1. regular Si-O bond near the SiO2/Si(001) interface, 0.7 Å into the amorphous SiO2 from interface 1, total charge 0, reaction: Si-O + NH3 → Si-NH2 + H-O: RPBE + transition-state theory with a kT/h prefactor (remark: one path at one site in one model; the bonds that change differ from those named; more than one step, with one saddle converged; not checked against measurements) log10 of the zero-point-corrected forward rate per second (at 125 °C) -19.6, log10 of the zero-point-corrected forward rate per second (at 400 °C) -6.1, log10 of the zero-point-corrected reverse rate per second (at 125 °C) 2.2, log10 of the zero-point-corrected reverse rate per second (at 400 °C) 6.8
2. gas-phase conversion of Al(C2H5)3 to Al(C2H5)2Br via protonolysis by HBr with release of C2H6: PW6B95-D3(BJ)//ωB97X-D3(BJ) reaction enthalpy at 298 K -188.4 kJ/mol
3. Ru(0001) slab with an ordered (2×2) overlayer of O adatoms in threefold hcp positions (¼ monolayer), Hf atom (in C13H17HfO; bonded to O and 10 C, and to O of the surface) of reacted Hf(MeCp)2Me(OMe) (split into C13H17HfO (on O) and CH3 (on Ru)), θ = 0.57 nm⁻²: PBEsol ΔSCF on r2SCAN+rVV10 geometries (remark: not checked against measurements; other products may be lower; less sure for a transition metal in a compound) core-level Hf 4f7/2 binding-energy shift (relative to Hf bonded to O and 11 C in gaseous Hf(MeCp)2Me(OMe), after adding the adsorbate-free surface's work function) 0.48 eV
4. α-cristobalite SiO2(101) slab bearing 4.9 single silanols (≡Si-OH) per square nanometer of surface, band of the bend of CH bonded to two C and Ir (mixed with the rock of CH2 bonded to two C; the 8th highest in wavenumber of 8 such; one mode per cell) at the reacting site after the step O-H* + Ir(EtCp)(cod) → O-Ir(cod)* + EtCpH (cod = 1,5-cyclooctadiene), cell area 1.6 nm²: r2SCAN+rVV10 (remark: such values missed their lab check in r2SCAN+rVV10; the product may have lower forms) harmonic wavenumber 837 cm-1
5. rs-AlN with 16.7 cation% Ca and 16.7 cation% Ge, fully relaxed, single Al32Ca8Ge8N48 SQS: r2SCAN+rVV10 (remark: this method missed its lab check) energy relative to the wurtzite phase 427.6 meV per formula unit
6. cadmium telluride (CdTe) (space group No. 216), sheared along [1-10] on (110), cell otherwise free to relax: r²SCAN (remark: past the first instability in r2SCAN) lowest phonon frequency (over a small supercell's wavevectors without the translations, negative if imaginary, at 49% shear strain) -0.44 THz, lowest phonon frequency (over a small supercell's wavevectors without the translations, negative if imaginary, at 56% shear strain) -1.15 THz
7. amorphous oxide of Ga and Zn in the atomic ratio 5:1, Ga atom (neighbours O at 1.92, 1.98, 2.00, 2.01 and 2.06 Å; H at 1.64 Å; nearest metal Ga at 2.74 Å; 1.64 Å from the defect) at interstitial H (charge -1; as H on metal; nearest metals Ga at 1.6 Å, Ga at 1.7 Å, Ga at 2.8 Å, Ga at 3.0 Å and Ga at 3.1 Å): LAK ΔSCF on r2SCAN geometries (remark: not checked against measurements; a learned potential made the glass; usually not the lowest form at this charge; without the cell's charged background, about 0.2 eV higher per unit of positive charge) core-level Ga 2p binding-energy shift (relative to its element's mean in the defect-free film) -0.53 eV
8. BP (F-43m) with O replacing 1.56% of the P atoms (6.7×10²⁰ cm⁻³), periodic doping, neutral charge state, lattice vectors held at pristine r2SCAN values, 3m symmetry at the dopant, SOC off: LAK on r2SCAN geometries (remark: not checked against measurements; one dopant per cell can't show mixed charge states) number of free carriers per dopant in the host's bands 0.00
9. amorphous oxide of In and Zn in the atomic ratio 5:1, O atom (bonded to 4 In at 2.17 to 2.23 Å), melt-quench model no. 3, without defects: HSE06 on r2SCAN geometries (remark: such values missed their lab check; a learned potential made the glass) quadrupole coupling C_Q of ¹⁷O 1.50 MHz
10. a (110) superlattice of perovskite BaTiO3 and BaSnO3, 2 and 2 cation planes in turn, stress-free: r2SCAN+rVV10 (remark: not checked against measurements) energy relative to 0.5 perovskite BaTiO3 + 0.5 perovskite BaSnO3 0.7 meV per formula unit
11. GaN(0001), with NH2 on three in four of the top Ga atoms and NH3 on the rest, etch step *Ga + *NH2 + HF(g) + NH3(g) → *Ga-F + NH3(g) + NH3(g) (HF turning NH2 into NH3, with NH3 as the proton's relay), 1.05 nm² cell: r2SCAN+rVV10 (remark: not checked against measurements; the polar slab has an unscreened field) activation barrier (from an intermediate) 1.26 eV, transition-state energy (relative to the separated reactants) -0.13 eV, reverse barrier (from an intermediate) 0.76 eV
12. gaseous TeCl(SH), name: chloro(sulfanyl)tellurium: binary-encounter-Bethe (BEB) theory on G0W0 levels//ωB97X-D3(BJ) (remark: not checked against measurements) electron-impact ionization rate coefficient (Maxwellian electrons, kT = 2 eV) 6.6e-16 m³/s, electron-impact ionization rate coefficient (Maxwellian electrons, kT = 3 eV) 4.5e-15 m³/s, electron-impact ionization rate coefficient (Maxwellian electrons, kT = 5 eV) 2.5e-14 m³/s, electron-impact ionization rate coefficient (Maxwellian electrons, kT = 10 eV) 1.1e-13 m³/s
13. O-deficient orthorhombic Pca2_1 HfO2 with uncompensated vacancies on 3.12% of the O sites, epitaxially constrained to the polar phase's 0% biaxially strained (111) plane, in its own most stable orientation, Hf32O62 cell: HSE06 on r2SCAN+rVV10 geometries (remark: not checked against measurements) highest filled level relative to the polar Pca21 film's (aligned at the anions) 0.00 eV, lowest empty level relative to the polar Pca21 film's (aligned at the anions) 0.00 eV
14. added sulfur atom in amorphous TiSi, in one cell, at the highest saddle of the easiest endless path, with nearby atoms Ti 2.16, Si 2.33, Ti 2.42, Si 2.43, Ti 2.45 Å away, without zero-point energy: PBEsol on rescaled r2SCAN geometries (remark: not checked against measurements; a site's energy may be too low, if the glass itself settled; a most stable site has a host atom moved to another place, and a lower one may have been missed; for H in metallic glasses such barriers are mostly above the measured ones; a learned potential made the glass) activation energy of diffusion 2.67 eV
15. hydrogen at the Σ9 (114)[1-10] symmetric tilt grain boundary in fcc copper, area per solute atom of 1.08 nm²: r²SCAN (remark: this method missed its lab check) segregation energy from an interstitial site in bulk Cu (negative if bound) (most stable site) -0.11 eV
16. aluminum nitride (AlN) (space group No. 186), Li_i at the threading screw dislocation (b = c), Burgers vector b = [0001], ξ ∥ [0001], most stable core structure found, defect spacing of 10.0 Å along the dislocation line: r²SCAN (remark: this method missed its lab check in Si; the core shifts or is rebuilt, so it depends on the defects' spacing) binding energy to the dislocation (positive if they attract, charge +1) 2.72 eV
17. Re (space group P63/mmc), interstitial H at the I2 stacking fault on (0001): RPBE on r2SCAN geometries (remark: not checked against measurements) segregation energy (on the lowest site in the fault, negative if bound) 0.117 eV, segregation energy (on the lowest site near the fault, negative if bound) 0.061 eV
18. clean wurtzite ZnO(10-10), band of the Mo-O stretch of O bonded to Mo (one mode per cell) at the reacting site after the step MoO2Cl2 → MoO2Cl* + Cl*, cell area 1.3 nm²: r2SCAN+rVV10 (remark: such values missed their lab check in r2SCAN+rVV10; the product may have lower forms) harmonic wavenumber 1039 cm-1
19. a-InGaZnO (In:Ga:Zn = 2:1:2), O atom (of a hydroxyl; neighbours Zn at 2.02 Å (which has 5 O), In at 2.33 Å (5 O), In at 2.33 Å (5 O); H at 0.991 Å; 0.99 Å from the defect) at interstitial H (charge -1; as a hydroxyl; nearest metals Zn at 2.5 Å, In at 2.7 Å, In at 2.8 Å, In at 3.0 Å and Zn at 3.1 Å): LAK ΔSCF on r2SCAN geometries (remark: a learned potential made the glass; metals trap two of the electrons, and in HSE06 such forms are almost never as stable as charge +1; includes a lasting rearrangement of the glass; without the cell's charged background, about 0.2 eV higher per unit of positive charge) core-level O 1s binding-energy shift (relative to its element's mean in the defect-free film) 0.70 eV
20. hexagonal boron nitride, B_N–V_N, at the measured lattice, charge 0, spin 1/2, about Cs symmetry, nucleus: B with 2 N at 1.43 to 1.46 Å, 3.56 Å from the atom with the most spin: HSE06 (remark: in a test radical the isotropic part was over 25% off the all-electron value) isotropic ¹¹B hyperfine coupling a -7.39 MHz, axial ¹¹B hyperfine coupling b (A∥ = a + 2b) 1.15 MHz
21. HfZrO4 (space group Pc), Mg on Hf's site next to a vacancy of O, on the O site with 2 Hf + 1 Zr neighbours at a mean 2.11 Å, net spin 1 μB at charge +1 and 0 μB at charge 0: r²SCAN (remark: one charge is never the lowest (negative U); the host itself traps this carrier about as well; this method missed its lab check) transition level above valence band (+1/0) 0.04 eV, transition level below conduction band (+1/0) 4.42 eV
22. Si(111) terminated with 1 ML F (one per top Si atom) and carrying an extra 10.4 F/nm², removal of one surface atom as SiF2(g), 1.15 nm² surface cell: RPBE//r2SCAN+rVV10 (remark: not checked against measurements; a rebuilt layer, which a real surface needn't reach; an upper bound) removal energy (at the easiest site found, with any ligands taken from the surface) 0.36 eV
23. [GaF3(OH)(H2O)]⁻(aq), trigonal bipyramidal, S = 0: B3LYP-D4/C-PCM with no outer waters O-H bond length of the most positive H 0.972 Å, zero-point energy 110.9 kJ/mol, coordination number of Ga 5
24. reactant complex for gas-phase oxidative addition of CH3CH2I to RhH(CO)3 to give RhH(C2H5)I(CO)3, singlet spin state: ωB97X-D3(BJ) C-I distance (bond that the reaction breaks) 2.13 Å, C-I Mayer bond order (bond that the reaction breaks) 1.01, Rh-C distance (bond that the reaction forms) 3.72 Å, Rh-C Mayer bond order (bond that the reaction forms) 0.00, Rh-I distance (bond that the reaction forms) 2.75 Å, Rh-I Mayer bond order (bond that the reaction forms) 0.47